crystal	system	method	remark	a_iso(⁷³Ge) [MHz]	anisotropic ⁷³Ge hyperfine coupling constant b (A∥ = a + 2b) [MHz]
zinc-blende Si0.5Ge0.5	Ge vacancy defect, an ordered alloy, charge -2, spin 1, about D2d symmetry, nucleus: Ge with 4 Si at 2.40 to 2.42 Å, 6.37 Å from the atom with the most spin, mean of 4 alike	PBEsol on HSE06 geometries	a lower, rearranged state exists; the state is in doubt; the isotropic part lacks core polarization	-1.79	-0.44